Calculated properties

Task: estimate the DFT-LDA result for a sheet of rhombohedral GeIn2Te4 (space group No. 166) (thickness 1 layer) (remark: doubtful: it includes the strain energy of another functional's geometry).
Answer: energy of formation -0.15 eV per atom

Experiment gives HfO2 (monoclinic, P21/c) a formation enthalpy of -1144.7 kJ/mol (298 K).
Task: estimate the DFT-LDA result for HfO2 (space group P-3m1).
Answer: energy of formation -3.58 eV per atom

Task: estimate the r2SCAN meta-GGA result for monoclinic Cu3Ni3Sn2 (space group No. 6).
Answer: energy of formation -0.05 eV per atom

Task: estimate the DFT (PBEsol) result for tetragonal SeTe (space group No. 123).
Answer: energy of formation 0.07 eV per atom

Task: estimate the DFT (PBE) result for monoclinic O6S2Ti3Zr (space group No. 12).
Answer: energy of formation -2.46 eV per atom

Task: estimate the DFT (PBEsol) result for AgAu2 (space group Immm).
Answer: energy of formation -0.05 eV per atom

Task: estimate the MACE-MPA-0 (machine-learned potential) result for NbMoWS6 (space group P1) (remark: doubtful: it includes the strain energy of another functional's geometry).
Answer: energy of formation -0.87 eV per atom

In the lab, Na3P (P63/mmc) shows a formation enthalpy of -32 kcal/mol (Na3As type).
Q: What does r2SCAN meta-GGA give for hexagonal sodium phosphide (space group No. 194) (remark: doubtful: it includes the strain energy of another functional's geometry)?
A: The energy of formation is -0.47 eV per atom.